crystal & symmetry & case & method & remark & result \\
\hline
γ-germanium nitride & - & In on the Ge site (4-fold site), 1 out of 12 & GGA-PBEsol & doubtful: the moment doesn't fit the electron count, so bands are partly filled on this k-mesh & total spin moment m$_s$ of the cell 0.780 μ_B; largest local magnetic moment (spin contribution) 0.042 μ_B \\
La$_3$CuGeSe$_7$ & P6$_3$ & neutral antisite Ge on the Se sublattice (site 1 of 3), supercell of 24 atoms & PBE+D3(BJ) & - & total spin moment m$_s$ of the cell 2 μ_B; largest local magnetic moment (spin contribution) 0.529 μ_B \\
TiSnS$_3$Se & P3m1 & neutral antisite Sn on the Se sublattice, supercell of 24 atoms & PBE+D3(BJ) & doubtful & total spin moment m$_s$ of the cell 0.273 μ_B; largest local magnetic moment (spin contribution) 0.065 μ_B \\
InGaAlP$_3$ & P3m1 & neutral vacancy on the P sublattice (next to 3 Al and 1 Ga), supercell of 36 atoms & r2SCAN+D3(BJ) & doubtful & total spin moment m$_s$ of the cell 0.333 μ_B; largest local magnetic moment (spin contribution) 0.030 μ_B \\
In$_3$GaSe$_2$S$_2$ & P3m1 & neutral vacancy on the In sublattice (site 2 of 3), +1.5% biaxial strain in the (0001) plane, 32-atom supercell & PBE+D3 & doubtful & total spin moment m$_s$ of the cell 0.005 μ_B; largest local magnetic moment (spin contribution) 0.000 μ_B \\
HfWO$_5$ & Pmc2$_1$ & neutral antisite W on the Hf sublattice, supercell of 28 atoms & DFT-LDA & doubtful: the moment doesn't fit the electron count, so bands are partly filled on this k-mesh & total spin moment m$_s$ of the cell 1.311 μ_B; largest local magnetic moment (spin contribution) 0.585 μ_B \\
Ga$_2$Al$_2$P$_3$As & R3m & neutral vacancy on the Al sublattice (next to 3 As and 1 P), supercell of 32 atoms & r2SCAN meta-GGA & doubtful: the moment doesn't fit the electron count, so bands are partly filled on this k-mesh & total spin moment m$_s$ of the cell 1.141 μ_B; largest local magnetic moment (spin contribution) 0.226 μ_B \\
In2Ga2SSe3 & P3m1 & Ge substituting for Ga (site 2 of 2), 1 in 8 & PBE+D3 & doubtful: the moment doesn't fit the electron count, so bands are partly filled on this k-mesh & total spin moment m$_s$ of the cell 0.614 μ_B; largest local magnetic moment (spin contribution) 0.068 μ_B \\
ordered AlP$_{0.5}$As$_{0.5}$ & P-4m2 & neutral vacancy on the P sublattice (site 1 of 2), supercell of 24 atoms & DFT-LDA & doubtful & total spin moment m$_s$ of the cell 0.333 μ_B; largest local magnetic moment (spin contribution) 0.025 μ_B \\
Ba2SrTi3O9 & Pm & neutral Ba vacancy, 30-atom cell & revTPSS & doubtful: the moment doesn't fit the electron count, so bands are partly filled on this k-mesh & total spin moment m$_s$ of the cell 0.556 μ_B; largest local magnetic moment (spin contribution) 0.038 μ_B \\
ordered Ge$_{0.5}$Si$_{0.5}$O$_2$ & C222$_1$ & N on the O site (site 2 of 2), 1 out of 16 & GGA-PBE & - & total spin moment m$_s$ of the cell 1 μ_B \\
MgO (magnesium oxide) & - & Cl on the O site, 1 out of 16 & DFT-LDA & doubtful & total spin moment m$_s$ of the cell 0.005 μ_B; largest local magnetic moment (spin contribution) 0.000 μ_B \\
Sr$_3$GaP$_3$ & Cmce & neutral vacancy on the Sr sublattice (7-fold site), supercell of 28 atoms & HSEsol & doubtful & total spin moment m$_s$ of the cell 0.500 μ_B; largest local magnetic moment (spin contribution) 0.061 μ_B \\
GeSi$_5$ & P3m1 & In on the Si site (site 4 of 10), doped with 10% indium & GGA-PBE & doubtful & total spin moment m$_s$ of the cell 0.316 μ_B; largest local magnetic moment (spin contribution) 0.085 μ_B \\
Ga$_3$Al$_3$PSb$_5$ & P3m1 & neutral vacancy on the Al sublattice (site 1 of 3), supercell of 36 atoms & DFT-LDA & doubtful: the moment doesn't fit the electron count, so bands are partly filled on this k-mesh & total spin moment m$_s$ of the cell 0.636 μ_B; largest local magnetic moment (spin contribution) 0.056 μ_B \\
ordered In$_{0.5}$Ga$_{0.5}$Te & P-6m2 & Pb on the Ga site, doped with 12.5% lead & PBE0 & doubtful & total spin moment m$_s$ of the cell 0.000 μ_B; largest local magnetic moment (spin contribution) 0.000 μ_B \\
Mg2SnGeO6 & R3 & neutral Ge vacancy, 40-atom cell & PBE+D3(BJ) & - & total spin moment m$_s$ of the cell 4 μ_B; largest local magnetic moment (spin contribution) 0.613 μ_B \\
zinc-blende GaAs & F-43m & neutral As-on-Ga antisite, 54-atom cell & revPBE+D3 & doubtful & total spin moment m$_s$ of the cell 0.002 μ_B \\
ordered In$_{0.5}$Ga$_{0.5}$Se & P-6m2 & Pb on the In site, 1 out of 8 & PBE+D3(BJ) & doubtful: the moment doesn't fit the electron count, so bands are partly filled on this k-mesh & total spin moment m$_s$ of the cell 0.720 μ_B; largest local magnetic moment (spin contribution) 0.072 μ_B \\
Mo$_3$SeS$_5$ & - & Br on the S site (site 1 of 3) in a sheet, doped with 20% bromine & GGA-PBEsol & doubtful & total spin moment m$_s$ of the cell 0.440 μ_B; largest local magnetic moment (spin contribution) 0.093 μ_B \\
In$_6$PAs$_5$ & P3m1 & neutral vacancy on the In sublattice (site 1 of 6), supercell of 36 atoms & optB88-vdW & - & total spin moment m$_s$ of the cell 0.912 μ_B; largest local magnetic moment (spin contribution) 0.108 μ_B \\
ordered Mg$_{0.5}$Zn$_{0.5}$O & R-3m & Au on the Zn site, 1 out of 7 & GGA-PBEsol & - & total spin moment m$_s$ of the cell 0.999 μ_B; largest local magnetic moment (spin contribution) 0.484 μ_B \\
orthorhombic perovskite strontium hafnate & Pnma & Ta on the Hf site, 1 out of 8 & GGA-PBEsol & doubtful & total spin moment m$_s$ of the cell 0.254 μ_B; largest local magnetic moment (spin contribution) 0.054 μ_B \\
RbKSe$_3$ & P1 & As on the Se site (site 2 of 4), 1 out of 18 & GGA-PBEsol & doubtful & total spin moment m$_s$ of the cell 0.001 μ_B; largest local magnetic moment (spin contribution) 0.000 μ_B \\
Sr4PtO6 & R-3c & Rh substituting for Pt, 1 in 4 & GGA-PBE & - & total spin moment m$_s$ of the cell 1 μ_B; largest local magnetic moment (spin contribution) 0.439 μ_B \\
TaNbO$_5$ & Pmm2 & neutral O interstitial, supercell of 28 atoms & GGA-PBE & - & total spin moment m$_s$ of the cell 2 μ_B; largest local magnetic moment (spin contribution) 1.209 μ_B \\
ordered Mg$_{0.8}$Zn$_{0.2}$O & C2/m & Cu on the Mg site (site 2 of 2), 1 out of 20 & PBE+U & - & total spin moment m$_s$ of the cell 1 μ_B; largest local magnetic moment (spin contribution) 0.699 μ_B \\
α-magnesium hydride & - & neutral vacancy on the H sublattice, supercell of 48 atoms & r2SCAN meta-GGA & - & total spin moment m$_s$ of the cell 1 μ_B; largest local magnetic moment (spin contribution) 0.017 μ_B \\
Li$_2$GeO$_3$ (lithium metagermanate) & Cmc2$_1$ & F on the O site (4-fold site), 1 out of 18 & PW91 & - & total spin moment m$_s$ of the cell 1 μ_B; largest local magnetic moment (spin contribution) 0.383 μ_B \\
ZrO$_2$ (zirconia) & Pca2$_1$ & neutral vacancy on the Zr sublattice, supercell of 24 atoms & r2SCAN meta-GGA & - & total spin moment m$_s$ of the cell 4 μ_B; largest local magnetic moment (spin contribution) 0.675 μ_B \\
AuBr (gold(I) bromide) & Fddd & S on the Br site, biaxial ε$_∥$ = +2% on (110), 6.25% S & GGA-PBE & - & total spin moment m$_s$ of the cell 1 μ_B; largest local magnetic moment (spin contribution) 0.355 μ_B \\
Pb$_3$SiGe$_2$C$_6$ & P31m & neutral vacancy on the Pb sublattice, supercell of 36 atoms & r2SCAN+rVV10 & doubtful & total spin moment m$_s$ of the cell 2 μ_B \\